r2SCAN+rVV10 gives the reaction O-[C4H12NSi]* + HfCl4 → O-HfCl3* + [C4H12NSi]Cl at a full inhibitor layer of bis(dimethylamino)dimethylsilane (bound by SiMe2(NMe2)2 + H* → SiC4H12N* + C2H7N; 0.7 per nm²) on methyl-functionalized amorphous SiO2 (model of SiOCH) with 2.8 Si-CH3/nm² and 1.4 OH/nm² (1.45 nm² supercell) (remark: one patch of a glass that a learned potential made; the slab may have a lower form) an atoms-in-molecules (AIM) charge of the reacting O atom at the transition state of -1.57 e, an atoms-in-molecules (AIM) charge of the reacting Si atom at the transition state of 2.91 e, an atoms-in-molecules (AIM) charge of the reacting Hf atom at the transition state of 2.49 e and an atoms-in-molecules (AIM) charge of the reacting Cl atom at the transition state of -0.67 e.